Calculated properties

compound & system & functional & remark & result \\
\hline
SiH3CH3* → SiH2CH3* + H* on Cl-precovered, Si-terminated tetragonal WSi2(112) (8.0 Cl/nm²) & 1.24 nm² surface supercell & RPBE//rev-vdW-DF2 & the layer has a lower arrangement that the search missed; the surface itself rearranges; counts from the reactant's rearranged layer; the top may be too high, as its layer is in a higher form than the reactant's; may include a further rebuilding of the surface & ETS − E(gas-phase reactant) 2.80 eV \\
elementary step Si3H8(ads) → SiH3SiH2SiH2(ads) + H(ads) on CsCl-structured RuSi(110) terminated by both Ru and Si, at a trimethylenemethane precoverage of 2.1 nm⁻² & 0.97 nm² cell, tmm: trimethylenemethane & r2SCAN+rVV10//rev-vdW-DF2 & the same calculation in rev-vdW-DF2 missed its lab check on clean surfaces' barriers & ETS − E(gas-phase reactant) -2.71 eV; ΔETS relative to the clean surface (gas-phase reference for both) 0.74 eV \\
the reaction SiH3N(CH3)2* → N(CH3)2* + SiH3* on Si-terminated TaSi2(10-12) precovered with 15.7 F per nm² & 1.53 nm² cell & rev-vdW-DF2 & this method missed its lab check on clean surfaces' barriers; the layer has a lower arrangement that the search missed; the barrier may be too high, as the path starts above the reactants' lowest state; the surface itself rearranges; counts from the reactant's rearranged layer; the top may be too high, as its layer is in a higher form than the reactant's; the search may have missed a lower arrangement of the layer; may include a further rebuilding of the surface; only an estimate, as no saddle converged & ETS − E(gas-phase reactant) 1.24 eV \\
the reaction Ru(Me-amd)2(CO)2* → Ru(CH3NC(CH3)NCH2)(Me-amd)(CO)2* + H* on Ru(10-15) precovered with 10.6 B per nm² & 1.69 nm² cell, Me-amd: N,N'-dimethylacetamidinate & optB88-vdW//rev-vdW-DF2 & the same calculation in rev-vdW-DF2 missed its lab check on clean surfaces' barriers; the barrier may be far too high, as the path may not begin at the reactant's lowest pose; the surface itself rearranges; the search may have missed a lower arrangement of the layer & ETS − E(gas-phase reactant) -2.53 eV \\
reaction Al(N(CH3)2)2(Cp)* → Al(N(CH3)2)(Cp)* + N(CH3)2* on Al-terminated NiAl(100) & - & rev-vdW-DF2 & this method missed its lab check & ETS − E(gas-phase reactant) -3.48 eV \\
reaction Mo(CH2CHCH2)Cp(CO)2* → Mo(CH2CHCH2)Cp(CO)* + CO* on Mo(321) precovered with 6.6 CO per nm² & 1.67 nm² surface supercell & rev-vdW-DF2 & this method missed its lab check on clean surfaces' barriers; the saddle has no imaginary mode on a rigid slab; any barrier to entering the layer is left out; the saddle is mainly another motion than the bond's breaking & ETS − E(gas-phase reactant) -3.49 eV \\
the reaction Al(CH3)3* → Al(CH3)2* + CH3* on Al-terminated Al3Ti(110) precovered with 3.6 CH3CH(CH3)O per nm² & 1.4 nm² cell & rev-vdW-DF2 & this method missed its lab check on clean surfaces' barriers; the saddle has no imaginary mode on a rigid slab; the layer rearranges into a higher form than its reference, and a lower one may exist & ETS − E(gas-phase reactant) 0.25 eV \\
SiH2I2* → SiHI2* + H* on I-precovered, Si-terminated tetragonal MoSi2(112) (5.6 I/nm²) & 1.24 nm² surface supercell & optB88-vdW//rev-vdW-DF2 & the same calculation in rev-vdW-DF2 missed its lab check on clean surfaces' barriers; the barrier may be far too high, as the path may not begin at the reactant's lowest pose; the surface itself rearranges; the layer rearranges into a higher form than its reference, and a lower one may exist; the search may have missed a lower arrangement of the layer & ETS − E(gas-phase reactant) 0.97 eV \\
Al(CH3)2Cl_ads → Al(CH3)Cl_ads + CH3_ads on the Al/Sc-terminated (111) face of Al3Sc (areal density of preadsorbed Sc = 10.3 nm⁻²) & 1.16 nm² surface supercell & optB88-vdW//rev-vdW-DF2 & the same calculation in rev-vdW-DF2 missed its lab check on clean surfaces' barriers; the barrier may be too high, as the path starts above the reactants' lowest state & ETS − E(gas-phase reactant) -2.34 eV \\
reaction Ir(MeCp)(chd)* → Ir(chd)* + (MeCp)* on Ir(211) precovered with 5.5 H per nm² & 1.82 nm² cell, chd: 1,3-cyclohexadiene & optB88-vdW//rev-vdW-DF2 & the same calculation in rev-vdW-DF2 missed its lab check on clean surfaces' barriers & ETS − E(gas-phase reactant) -3.19 eV \\
RhCl(CO)2* dissociation into RhCl(CO)* and CO* on Rh(111) with 6.0 preadsorbed CH3 per nm² & 1.01 nm² surface supercell & RPBE//rev-vdW-DF2 & the barrier may be too high, as the path starts above the reactants' lowest state; the layer rearranges into a higher form than its reference, and a lower one may exist; the search may have missed a lower arrangement of the layer; any barrier to entering the layer is left out & ETS − E(gas-phase reactant) -0.41 eV \\
reaction Ru(C6H6)(chd)* → Ru(cyclo[CCHCHCHCHCH])(chd)* + H* on Al-terminated RuAl(100) precovered with 4.3 C2H5 per nm² & 1.61 nm² cell, chd: 1,3-cyclohexadiene & RPBE//rev-vdW-DF2 & the barrier may be too high, as the path starts above the reactants' lowest state; the barrier may be too low, as DFT didn't follow the whole path & ETS − E(gas-phase reactant) 4.02 eV; ΔETS relative to the clean surface (gas-phase reference for both) 2.63 eV \\
the reaction CH3CHCH2* → CH2CHCH2* + H* on Si-terminated IrSi(011) (axes b < a < c) precovered with 5.1 Cl per nm² & 1.57 nm² cell & RPBE//rev-vdW-DF2 & the layer rearranges into a higher form than its reference, and a lower one may exist; any barrier to entering the layer is left out & ETS − E(gas-phase reactant) 1.38 eV \\
the reaction Pt(CH3)2(cod)* → Pt(cyclo[CH2CH2CHCHCH2CHCHCH])(CH3)2* + H* on Pt(111) & cod: 1,5-cyclooctadiene & RPBE//rev-vdW-DF2 & it probably has a faster way to split & ETS − E(gas-phase reactant) 0.82 eV \\
the reaction SiH2I2* → SiHI2* + H* on Si-terminated Mo3Si(110) precovered with 8.9 Cl per nm² & 1.35 nm² cell & r2SCAN+rVV10//rev-vdW-DF2 & the same calculation in rev-vdW-DF2 missed its lab check on clean surfaces' barriers; the barrier may be too high, as the path starts above the reactants' lowest state; the surface itself rearranges; the layer rearranges into a higher form than its reference, and a lower one may exist & ETS − E(gas-phase reactant) 2.27 eV \\
reaction Co(acac)3* → Co(acac)2* + acac* on Co/Si-terminated CoSi(100) precovered with 2.6 CH3 per nm² & 1.56 nm² cell, acac: acetylacetonate & optB88-vdW//rev-vdW-DF2 & the same calculation in rev-vdW-DF2 missed its lab check on clean surfaces' barriers; the surface itself rearranges; any barrier to entering the layer is left out; DFT didn't follow the whole path; an earlier saddle may be higher & ETS − E(gas-phase reactant) -0.93 eV \\
surface reaction SiH3Cl* → SiH2Cl* + H* over MnP-structured RhSi(011), Si-terminated, axes b < a < c, with a preadsorbed F density of 10.1 per nm² & 1.58 nm² surface supercell & optB88-vdW//rev-vdW-DF2 & the same calculation in rev-vdW-DF2 missed its lab check on clean surfaces' barriers; the layer has a lower arrangement that the search missed; the saddle has no imaginary mode on a rigid slab; the surface itself rearranges; counts from the reactant's rearranged layer; may include a further rebuilding of the surface; any barrier to entering the layer is left out; the saddle is mainly another motion than the bond's breaking & ETS − E(gas-phase reactant) -0.54 eV \\
bond scission in SiH3OCH3* to give CH3O* and SiH3* on ZrSi2(021) with Si termination (axis convention c < a < b) & - & RPBE//rev-vdW-DF2 & - & ETS − E(gas-phase reactant) 0.33 eV \\
AlCl3* → AlCl2* + Cl* on F-precovered, Al-terminated Al3Ta(110) (15.1 F/nm²) & 1.4 nm² surface supercell & rev-vdW-DF2 & this method missed its lab check on clean surfaces' barriers; the surface itself rearranges; counts from the reactant's rearranged layer; the search may have missed a lower arrangement of the layer; may include a further rebuilding of the surface; any barrier to entering the layer is left out & ETS − E(gas-phase reactant) -1.25 eV \\
bond scission in Ni(CH2CHCH2)2* to give Ni(CH2CHCH2)* and CH2CHCH2* on Si-terminated NiSi2(111) with a pre-existing H adlayer of 7.8 atoms per nm² & 1.15 nm² surface supercell & rev-vdW-DF2 & this method missed its lab check on clean surfaces' barriers & ETS − E(gas-phase reactant) -1.24 eV; ΔETS relative to the clean surface (gas-phase reference for both) 1.49 eV \\
dissociation of adsorbed SiH3Cl into SiH2Cl* and H* on Si-terminated NbSi2(10-12) bearing 3.9 N(CH3)2 per nm² & 1.53 nm² surface supercell & r2SCAN+rVV10//rev-vdW-DF2 & the same calculation in rev-vdW-DF2 missed its lab check on clean surfaces' barriers; the layer rearranges into a higher form than its reference, and a lower one may exist; any barrier to entering the layer is left out & ETS − E(gas-phase reactant) -0.16 eV \\
reaction AlH3(N(CH3)3)* → AlH2(N(CH3)3)* + H* on Al-terminated γ-TiAl(110) precovered with 3.7 N(CH3)2 per nm² & 1.37 nm² surface supercell & RPBE//rev-vdW-DF2 & the layer rearranges into a higher form than its reference, and a lower one may exist & ETS − E(gas-phase reactant) 0.30 eV; ΔETS relative to the clean surface (gas-phase reference for both) 1.04 eV \\
the reaction Cu(acac)2* → Cu(acac)* + acac* on Al-terminated θ-CuAl2(001) precovered with 1.6 CH3CH(CH2)CH3 per nm² & 1.83 nm² cell, acac: acetylacetonate & r2SCAN+rVV10//rev-vdW-DF2 & the same calculation in rev-vdW-DF2 missed its lab check on clean surfaces' barriers; the surface itself rearranges; counts from the reactant's rearranged layer & ETS − E(gas-phase reactant) -4.98 eV \\
SiH3N(CH3)2(ad) → SiH2N(CH3)2(ad) + H(ad) on NiSi(111) (Ni/Si-terminated) with dmap precoverage 1.9 nm⁻² & 1.54 nm² cell, dmap: 1-dimethylamino-2-propoxide & RPBE//rev-vdW-DF2 & the layer has a lower arrangement that the search missed; any barrier to entering the layer is left out & ETS − E(gas-phase reactant) 0.18 eV \\